Task: estimate the HISS result for the tetragonal intermetallic Ta$_5$Fe(1 1 0) surface [P4/mmm] (9.0 Å film).
Answer: workfunction 4.8 eV

Task: estimate the rev-vdW-DF2 result for monoclinic BiSSbSeTe [Pm].
Answer: mean atomic volume 30 Å3/atom

Task: estimate the LDA result for the hexagonal intermetallic SrLaIn(10$\bar{1}$0) surface [P6$_3$/mmc] (9.7 Å film) (remark: doubtful: it includes the strain energy of another functional's geometry).
Answer: γ$_{surf}$ 1.1 J m⁻²

Q: What does HSE12 give for the (1 0 1) facet of sellaite (magnesium fluoride) (12.8 Å film)?
A: The VBM depth below vacuum is 10.4 eV.

Q: What does PBEsol give for Ge substituting for Au in NbAu2 [P6/mmm] (1 in 18)?
A: The DOS near E$_F$ (about ±0.4 eV) is 0.561 states/eV per atom.

Task: estimate the HSE06 result for the (11-20) surface of RhNiCu2 [R-3m] (3.9 Å film) (remark: doubtful: it includes the strain energy of another functional's geometry).
Answer: γ$_{surf}$ 1.8 J m⁻²

Task: estimate the PBEsol result for the (0001) surface of FeCu2Al4 [R-3m] (13.2 Å film).
Answer: DOS near E$_F$ (about ±0.2 eV) 0.418 states/eV per atom, spin polarisation near the Fermi level 30.69 % and maximum site-projected spin moment 0.679 Bohr magnetons

Q: What does SOGGA give for the tetragonal intermetallic IrAu$_2$Zn$_5$(1 0 0) surface [I4/mmm] (10.0 Å film)?
A: The DOS near E$_F$ (about ±0.2 eV) is 0.270 states/eV per atom.

Q: What does TASK give for the (0 1 0) facet of monoclinic InGaS$_2$ (indium gallium sulfide) [P2$_1$/m] (11.0 Å film)?
A: The VBM depth below vacuum is 5.1 eV.

Q: What does TASK give for a sheet of MoTe2 [P-6m2] (2 layers)?
A: The VBM depth below vacuum is 4.8 eV.
In experiments on MoTe2 (P63/mmc), the ionisation energy is 4.9 eV ((0001) face, photoemission).

Task: estimate the PBE0 result for S replacing Br in monoclinic Br$_2$Cl$_4$Tl$_2$Zr [C2/m] (1 in 8) (remark: doubtful).
Answer: calculated largest eigenvalue gap in the neighborhood of the Fermi level 2.438 eV

Task: estimate the r2SCAN result for the (11$\bar{2}$0) facet of rhombohedral potassium hexafluoroplatinate(V) [R$\bar{3}$m] (11.4 Å film).
Answer: workfunction 8.6 eV

Task: estimate the BEEF-vdW result for Cs replacing Ba in cubic barium disilicide [P4$_3$32] (1 in 16) (remark: doubtful: it includes the strain energy of another functional's geometry).
Answer: ΔE$_{sub}$ 2.2 eV

Task: estimate the PBEsol result for the H-phase AlNTi$_2$(10$\bar{1}$0) surface (12.8 Å film).
Answer: DOS near E$_F$ (about ±0.2 eV) 0.709 states/eV per atom

Q: What does r2SCAN give for the hexagonal intermetallic Y$_6$GaSn$_2$(10$\bar{1}$0) surface [P$\bar{6}$2m] (21.3 Å film)?
A: The mean nearest-neighbour distance is 3.086 Å, the vertical distance between the film's topmost and bottommost nuclei is 19.62 Å and the shortest interatomic contact is 2.980 Å.

Task: estimate the rev-vdW-DF2 result for Cl replacing N (site 3 of 4) in trigonal C$_2$N$_4$Ta$_3$W$_3$ [P3m1] (1 in 16) (remark: doubtful: it includes the strain energy of another functional's geometry).
Answer: ΔE$_{sub}$ 6.2 eV

Task: estimate the HSE12 result for LiAgPb2Te2F2 [P-4m2] (remark: doubtful: it includes the strain energy of another functional's geometry).
Answer: mixing energy relative to AgPbTeF and LiPbTeF in the P4/nmm structure -5.193 meV atom⁻¹

Q: What does r2SCAN+D3(BJ)-ATM give for the tetragonal intermetallic Ca$_5$AuZn$_4$(1 1 0) surface [P4/mmm] (7.6 Å film)?
A: The calculated band-gap energy is 0.0 eV.

Q: What does PBEsol give for the (0 1 0) facet of orthorhombic NbFeP (niobium iron phosphide) [Pnma] (7.1 Å film)?
A: The γ$_{surf}$ is 3.2 J m⁻².

Q: What does PBEsol give for the (11$\bar{2}$0) facet of trigonal NaLiCuF$_6$ (sodium lithium copper fluoride) [P312] (5.0 Å film)?
A: The VBM depth below vacuum is 8.5 eV.

Q: What does HSE06 give for the (001) surface of BaHfS3 [Pnma] (3.5 Å film)?
A: The VBM depth below vacuum is 5.3 eV.

Q: What does r2SCAN give for a neutral P vacancy defect (next to 1 B) in trigonal BGa$_2$P$_3$ [P3m1] (24-atom cell)?
A: The calculated highest occupied to lowest unoccupied eigenvalue gap is 0.000 eV.

Q: What does rVV10 give for TaMoS3Te [P2/m]?
A: The mean atomic volume is 21 Å3/atom.

Task: estimate the r2SCAN result for a neutral Y vacancy defect (next to 5 Ga and 3 Zn) in trigonal intermetallic Y$_3$ZnGa$_2$ [P$\bar{3}$m1] (36-atom cell).
Answer: DOS near E$_F$ (about ±0.4 eV) 0.572 states/eV per atom